{"formula": "Si at the Mo(110)/Ti(0001) coincidence interface", "case": "most stable solute site, one solute atom every 1.05 nm², 15:14 match of surface cells, rotated 0.4°, Ti strained 1.4% and -0.6% in-plane", "xc": "r²SCAN", "remark": "an idealized interface, with no sites tried inside the Ti; the partner has distorted", "d_min(Si-Ti) at the Si solute [Å]": 2.54, "d_min(Si-Mo) at the Si solute [Å]": 2.59, "Si solute Voronoi volume [Å^3]": 14.9}
{"formula": "Si substituting for Sc at the coincidence interface of Al3Sc(111) with Ti-terminated TiN(111)", "case": "solute at its lowest-energy site, one per 0.87 nm², with TiN strained -3.4% and -3.4% to fit a 1:4 surface-cell match at 0° rotation", "xc": "r²SCAN", "remark": "an idealized interface, with no sites tried inside the TiN", "d_min(Si-Ti) at the Si solute [Å]": 2.64, "d_min(Si-Al) at the Si solute [Å]": 2.85, "Si solute charge from Bader analysis [e]": -1.51, "Si solute Voronoi volume [Å^3]": 16.0}